First-principles data

When the recoil ejection of IrO from the surface of Ir(111), with a quarter layer of O in fcc hollows (2×2) (single trajectory, E_recoil = 9.908 eV, whole-group kick of IrO (shared ligands counted) outward along the surface normal, 9 Ir-Ir + 2 O-Ir anchoring bonds, Ir depth 1.22 Å below the highest atom, 1.02 nm² cell at 0 K) is calculated with r2SCAN molecular dynamics, the strongest force attracting the IrO species back towards the surface is 4.27 eV/Å, the upward displacement of the IrO at maximum restoring force is 1.48 Å, the emission angle θ with respect to the surface normal as the IrO comes clear is 5 °, the in-plane translational energy of IrO on leaving the surface is 0.01 eV, the rovibrational kinetic energy of IrO as it clears the surface is 0.36 eV and the kinetic energy of the substrate when the IrO group clears the surface is 0.35 eV.